[CCSD(T)//PBE0-D3(BJ)] the gas-phase reaction SeH(OH) → SeH + OH (remark: not checked against measurements): bond dissociation enthalpy at 298 K = 253.1 kJ/mol
[r²SCAN-D4//PBE0-D3(BJ)] gas-phase reaction ZnH(OiPr) → Zn(OiPr) + H: bond dissociation enthalpy at 298 K = 330.7 kJ/mol
[PBE0-D3(BJ)] gas-phase reaction SiMe3(NHtBu) → SiMe3 + NHtBu (remark: not checked against measurements): bond dissociation enthalpy at 298 K = 403.5 kJ/mol, reaction entropy at a temperature of 298 K and a pressure of 1 bar = 191 J/(mol K)
[r²SCAN-D4//PBE0-D3(BJ)] gas-phase reaction BCl2Br → BCl2 + Br (remark: not checked against measurements): bond dissociation enthalpy at 298 K = 403.3 kJ/mol
[ωB97M(2)//PBE0-D3(BJ)] the gas-phase reaction BCl2(NHEt) → BCl2 + NHEt (remark: not checked against measurements): bond dissociation enthalpy at 298 K = 554.0 kJ/mol
[ωB97M-V//PBE0-D3(BJ)] gas-phase reaction V(OEt)4 → V(OEt)3 + OEt (remark: not checked against measurements): bond dissociation enthalpy at 298 K = 328.6 kJ/mol, reaction Gibbs free energy at 298 K and 1 bar = 264 kJ/mol, reaction Gibbs free energy at 500 K and 1 bar = 219 kJ/mol, reaction Gibbs free energy at 700 K and 1 bar = 175 kJ/mol
[CCSD(T)//PBE0-D3(BJ)] the gas-phase reaction Mo(PF3)4 → Mo(PF3)3 + PF3: bond dissociation enthalpy at 298 K = 141.2 kJ/mol
[ωB97M(2)//PBE0-D3(BJ)] gas-phase reaction GeCl2(PMe3) → GeCl2 + PMe3 (remark: not checked against measurements): bond dissociation enthalpy at 298 K = 104.7 kJ/mol